NbP (niobium phosphide) (I41md), (110)-oriented surface, 5.9 Å thin film | PBEsol | surface energy per unit area 2.48 J m-2
Nb2C (diniobium carbide) (P-3m1), (11-20)-oriented surface, 4.7 Å thin film | PBE | surface energy per unit area 2.96 J m-2
PtIrO4 (100) (P-421m), 6.9 Å thin film | MACE-MPA-0 (machine-learned potential) | surface energy per unit area 1.40 J m-2
TaNbO5 (P21/m), (010) surface, 9.6 Å film | PBE (remark: doubtful: it includes the strain energy of another functional's geometry) | surface energy per unit area 0.67 J m-2
SiC (silicon carbide) (R-3m), (11-20)-oriented surface, 6.2 Å thin film | LDA (remark: doubtful: it includes the strain energy of another functional's geometry) | surface energy per unit area 2.69 J m-2 [lab value: SiC (hexagonal, P63mc): mean surface energy = 3 J/m²]
Bi2AgS3Br (010) (P21/m), 8.0 Å thin film | PBEsol | surface energy per unit area 0.37 J m-2
wurtzite magnesium selenide (11-20), 8.4 Å thin film | PET-OMat-S (machine-learned potential) | surface energy per unit area 0.40 J m-2
KYS2 (R-3m), (11-20) surface, 8.1 Å film | PBEsol (remark: doubtful: it includes the strain energy of another functional's geometry) | surface energy per unit area 0.70 J m-2
PtPdGe2 (Pmc21), (010) surface, 18.5 Å film | PBEsol | surface energy per unit area 1.89 J m-2
rock-salt TaC (Fm-3m), (110) surface, 7.9 Å film | PBE (remark: doubtful: it includes the strain energy of another functional's geometry) | surface energy per unit area 3.31 J m-2 [lab value: TaC (phase not stated): mean surface energy = 1.29 J/m² (1373 K)]
WNb (010) (Cmmm), 6.8 Å thin film | r2SCAN+SOC | surface energy per unit area 2.94 J m-2
AlCu2Ni (11-20) (R-3m), 3.9 Å thin film | MACE-MPA-0 (machine-learned potential) | surface energy per unit area 1.41 J m-2